Q: What does r²SCAN+rVV10 give for a shorted capacitor of monoclinic (P21/c) ZrO2 (001) between RuAl(110) electrodes (8 cation planes thick, clamped to the polar phase's lattice, twofold axis a along the polar phase's long axis, CsCl-type RuAl strained to fit the film, abrupt single-domain model, at the wider of its two interfaces) (remark: not checked against measurements)?
A: The density of atomic contacts across the interface between film-side Zr and electrode-side Ru is 13.8 per nm², the minimum Zr(film)–Ru(electrode) interatomic distance d$_{min}$ is 2.65 Å, the mean interfacial bond length between film Zr and electrode Ru is 3.16 Å, the density of atomic contacts across the interface between film-side Zr and electrode-side Al is 8.8 per nm², the minimum Zr(film)–Al(electrode) interatomic distance d$_{min}$ is 2.89 Å and the mean interfacial bond length between film Zr and electrode Al is 3.13 Å.